Computed values

BEEF-vdW on rescaled rev-vdW-DF2 geometries run on Hf_Al in CoAl(110) (Al/Co-terminated, site depth 4.1 Å) (remark: the same calculation in rev-vdW-DF2 missed its lab check on pure metals) finished: substitution energy E_sub (Hf on the Al site, elemental solid reference states) = 0.62 eV
optB88-vdW//rev-vdW-DF2 run on Ti(cyclo[CCHCHCHCH])(N(CH3)2)3 adsorbed on Al-terminated Al3Ti(110) (remark: the same calculation in rev-vdW-DF2 missed its lab check) finished: ΔE_form (ref. Ti(s), CH4(g), NH3(g), H2(g)) = 7.98 eV
rev-vdW-DF2 on r²SCAN+rVV10 geometries run on phosphosilicate glass with one P to eight Si (modelled as Si32P4O74), reaction Si-O + H2O → Si-OH + H-O of one molecule with one Si-O bond, at one 1.63 Å bond picked for a low transition state, with the attacked Si bonded to 4 O, and the leaving O to 2 Si at an angle of 126° to the bond (remark: the same calculation in r2SCAN+rVV10 missed its lab check on reaction energies; the glass is a bond-switching model) finished: reaction energy relative to the gas-phase molecule and the pristine glass (negative = exothermic) = -0.43 eV
harmonic transition-state theory on r²SCAN+rVV10//rev-vdW-DF2 run on SiClN(CH3)2* → SiN(CH3)2* + Cl* on the Si/Ti-terminated C54-TiSi2(131) surface (lattice parameters a < b < c) (remark: the same calculation in rev-vdW-DF2 missed its lab check on barriers; no saddle, as the path falls straight to the products; a reactant or product has no intact minimum) finished: lg(k_rev/s⁻¹) at 300 °C, site-normalised, unit coverages = 8.3